Simulation summary

LDA gives polar o-HfO2 with 12.5% of the cations replaced by Dy and 3.12% of the O sites left vacant as compensation (0 GPa, Hf28Dy4O62 quasirandom supercell, single configuration, single domain, 1-axis on the long axis, 3-axis on the polarization vector as defined from cubic fluorite) (remark: not checked against measurements) an elastic constant C44 of 76 GPa, an elastic constant C55 of 66 GPa and an elastic constant C66 of 105 GPa.

GGA-PBEsol predicts that polar orthorhombic (Pca21) Hf0.25Zr0.75O2 with Ba on 6.25% of the cation sites and compensating vacancies on 3.12% of the O sites (stress-free, one quasi-random Zr23Hf7Ba2O62 cell, single domain, axis 1 the long one and 3 along the polarization as counted from fluorite) (remark: not checked against measurements) has an elastic constant C44 of 78 GPa, an elastic constant C55 of 71 GPa and an elastic constant C66 of 95 GPa.

r²SCAN+rVV10 gives ZrO2 in space group Pca2₁ (No. 29) (monodomain (111) film at a biaxial strain of -3%, Voigt axes set with 1 on the long axis and 3 on the polarization vector counted from the fluorite structure) (remark: not checked against measurements) an elastic constant C44 of 92 GPa, an elastic constant C55 of 103 GPa and an elastic constant C66 of 141 GPa.

HSE gives polar o-ZrO2 with 9.38% of the cations replaced by Ni and 4.69% of the O sites left vacant as compensation (0 GPa, Zr29Ni3O61 quasirandom supercell, single configuration, single domain, 1-axis on the long axis, 3-axis on the polarization vector as defined from cubic fluorite) (remark: not checked against measurements) an elastic constant C44 of 61 GPa, an elastic constant C55 of 58 GPa and an elastic constant C66 of 77 GPa.

GGA-PBEsol gives Hf0.5Zr0.5O2 in space group Pca2₁ (No. 29) (ε_biax = -3%, (001) film, one Hf16Zr16O64 SQS, monodomain, axes: 1 long, 3 along P (P = 0 in fluorite)) (remark: not checked against measurements) an elastic constant C44 of 91 GPa, an elastic constant C55 of 105 GPa and an elastic constant C66 of 155 GPa.

HSE predicts that polar orthorhombic (Pca21) Hf0.5Zr0.5O2 with Ce on 9.38% of the cation sites (0 GPa, Zr15Hf14Ce3O64 quasirandom supercell, single configuration, single domain, 1-axis on the long axis, 3-axis on the polarization vector as defined from cubic fluorite) (remark: not checked against measurements) has an elastic constant C44 of 88 GPa, an elastic constant C55 of 78 GPa and an elastic constant C66 of 117 GPa.

GGA-PBEsol predicts that polar orthorhombic (Pca21) HfO2 with La on 6.25% of the cation sites and compensating vacancies on 1.56% of the O sites ((001) film at +3% biaxial strain, one quasi-random Hf30La2O63 cell, single domain, axis 1 the long one and 3 along the polarization as counted from fluorite) (remark: not checked against measurements) has an elastic constant C44 of 74 GPa, an elastic constant C55 of 24 GPa and an elastic constant C66 of 74 GPa.

LDA gives polar o-HfO2 with 6.25% of the cations replaced by In and 1.56% of the O sites left vacant as compensation (0 GPa, Hf30In2O63 quasirandom supercell, single configuration, single domain, 1-axis on the long axis, 3-axis on the polarization vector as defined from cubic fluorite) (remark: not checked against measurements) an elastic constant C44 of 89 GPa, an elastic constant C55 of 91 GPa and an elastic constant C66 of 127 GPa.